First-principles data

- gas-phase dissociation TeH(hmds) → Te(hmds) + H, hmds: bis(trimethylsilyl)amido: B2GP-PLYP-D3(BJ)//ωB97X-D3(BJ) (remark: not checked against measurements) BDE(0 K) 2.46 eV
- gas-phase dissociation NiMe2(cod) → NiMe2 + cod, cod: 1,5-cyclooctadiene: ωB97M-V//ωB97X-D3(BJ) (remark: not checked against measurements; a ground state's spin is unsure) BDE(0 K) 1.41 eV
- gas-phase dissociation MnCp(CO)(N2) → Mn(CO)(N2) + Cp: B2GP-PLYP-D3(BJ)//ωB97X-D3(BJ) (remark: not checked against measurements; a ground state's spin is unsure; spin-contaminated) BDE(0 K) 3.41 eV
- gas-phase dissociation Ru(CO)(tBu-dad) → Ru(CO) + tBu-dad, tBu-dad: 1,4-di-tert-butyl-1,4-diazabutadiene: r²SCAN-D4//ωB97X-D3(BJ) (remark: not checked against measurements; a ground state's spin is unsure) BDE(0 K) 3.05 eV
- gas-phase dissociation LaH(NMe2)2 → LaH(NMe2) + NMe2: PBE0-D3(BJ)//ωB97X-D3(BJ) (remark: not checked against measurements) BDE(0 K) 3.44 eV
- TaCl4(NiPr2) → TaCl3(NiPr2) + Cl (gas phase): r²SCAN-D4//ωB97X-D3(BJ) (remark: not checked against measurements) BDE(0 K) 3.77 eV
- gas-phase dissociation Ti(NCO)(NMe2)3 → Ti(NCO)(NMe2)2 + NMe2: ωB97M-V//ωB97X-D3(BJ) (remark: not checked against measurements) BDE(0 K) 3.24 eV
- gas-phase dissociation MoCp(NH2)2 → Mo(NH2)2 + Cp: CCSD(T)//ωB97X-D3(BJ) (remark: not checked against measurements; a ground state's spin is unsure) BDE(0 K) 3.50 eV
- the gas-phase dissociation Fe(acac)3 → Fe(acac)2 + acac, acac: acetylacetonato: B2GP-PLYP-D3(BJ)//ωB97X-D3(BJ) (remark: not checked against measurements) BDE(0 K) 2.23 eV
- gas-phase dissociation CoCp(CO)(CNMe) → CoCp(CO) + CNMe, CNMe: methyl isocyanide: PBE0-D3(BJ)//ωB97X-D3(BJ) (remark: not checked against measurements; the double hybrid and the other functionals disagree) BDE(0 K) 1.35 eV
- the gas-phase dissociation BMe2(NEt2) → BMe2 + NEt2: CCSD(T)//ωB97X-D3(BJ) (remark: not checked against measurements) BDE(0 K) 5.33 eV
- gas-phase dissociation GeH2(NMe2)2 → GeH2(NMe2) + NMe2: CCSD(T)//ωB97X-D3(BJ) (remark: not checked against measurements) BDE(0 K) 3.10 eV
- the gas-phase dissociation Co(NMe2)2 → Co(NMe2) + NMe2: CCSD(T)//ωB97X-D3(BJ) (remark: not checked against measurements; a ground state's spin is unsure) BDE(0 K) 3.15 eV
- gas-phase dissociation Ti(vinyl)(NMe2)3 → Ti(vinyl)(NMe2)2 + NMe2: ωB97M-V//ωB97X-D3(BJ) (remark: not checked against measurements) BDE(0 K) 3.30 eV
- gas-phase reaction WOCl4(C4H8O) → WOCl3(C4H8O) + Cl, thf: tetrahydrofuran: ωB97M-V//ωB97X-D3(BJ) (remark: not checked against measurements) BDE(0 K) 2.42 eV
- gas-phase dissociation NbF5(SMe2) → NbF4(SMe2) + F: r²SCAN-D4//ωB97X-D3(BJ) (remark: not checked against measurements) BDE(0 K) 5.62 eV
- OsOF4 → OsF4 + O (gas phase): CCSD(T)//ωB97X-D3(BJ) (remark: not checked against measurements; some of this molecule's thresholds have a large triples correction; a ground state's spin is unsure) BDE(0 K) 4.74 eV
- HfF4(AsH3) → HfF3(AsH3) + F (gas phase): CCSD(T)//ωB97X-D3(BJ) (remark: not checked against measurements) BDE(0 K) 7.04 eV
- cleavage of the Fe(CO)3(N2)–CO bond in gas-phase Fe(CO)4(N2): PBE0-D3(BJ)//ωB97X-D3(BJ) (remark: not checked against measurements; the double hybrid and the other functionals disagree) BDE(0 K) 1.24 eV
- gas-phase dissociation MgCl(NEtMe) → Mg(NEtMe) + Cl: ωB97M-V//ωB97X-D3(BJ) (remark: not checked against measurements) BDE(0 K) 4.97 eV
- the gas-phase dissociation Nb(iPr)F4 → Nb(iPr)F3 + F: r²SCAN-D4//ωB97X-D3(BJ) (remark: not checked against measurements) BDE(0 K) 5.59 eV
- gas-phase dissociation Mo(CO)5(NMe3) → Mo(CO)4(NMe3) + CO: ωB97M-V//ωB97X-D3(BJ) (remark: not checked against measurements) BDE(0 K) 1.41 eV
- gas-phase reaction TiCl4(C4H8O) → TiCl3(C4H8O) + Cl, thf: tetrahydrofuran: r²SCAN-D4//ωB97X-D3(BJ) (remark: not checked against measurements) BDE(0 K) 3.50 eV
- MoFCl5 → MoFCl4 + Cl (gas phase): CCSD(T)//ωB97X-D3(BJ) (remark: not checked against measurements; some of this molecule's thresholds have a large triples correction) BDE(0 K) 1.33 eV
- gas-phase dissociation SiF3(hmds) → SiF2(hmds) + F, hmds: bis(trimethylsilyl)amido: PBE0-D3(BJ)//ωB97X-D3(BJ) (remark: not checked against measurements) BDE(0 K) 6.77 eV
- gas-phase dissociation GeMe3(NMe2) → GeMe3 + NMe2: CCSD(T)//ωB97X-D3(BJ) (remark: not checked against measurements) BDE(0 K) 3.37 eV
- gas-phase dissociation Ge(hmds)2 → Ge(hmds) + hmds, hmds: bis(trimethylsilyl)amido: B2GP-PLYP-D3(BJ)//ωB97X-D3(BJ) (remark: not checked against measurements) BDE(0 K) 3.72 eV
- gas-phase dissociation NbEtF4 → NbF4 + C2H5: CCSD(T)//ωB97X-D3(BJ) (remark: not checked against measurements) BDE(0 K) 2.28 eV
- gas-phase dissociation Fe(CO)4(NMe3) → Fe(CO)3(NMe3) + CO: ωB97M-V//ωB97X-D3(BJ) (remark: not checked against measurements; the double hybrid and the other functionals disagree) BDE(0 K) 0.95 eV
- gas-phase dissociation SbH(NEtMe)2 → Sb(NEtMe)2 + H: B2GP-PLYP-D3(BJ)//ωB97X-D3(BJ) (remark: not checked against measurements) BDE(0 K) 2.63 eV
- gas-phase dissociation W(CO)4(NMe3) → W(CO)3(NMe3) + CO: B2GP-PLYP-D3(BJ)//ωB97X-D3(BJ) (remark: not checked against measurements) BDE(0 K) 1.89 eV
- gas-phase dissociation SeCl(OtBu) → SeCl + OtBu: r²SCAN-D4//ωB97X-D3(BJ) (remark: not checked against measurements) BDE(0 K) 2.28 eV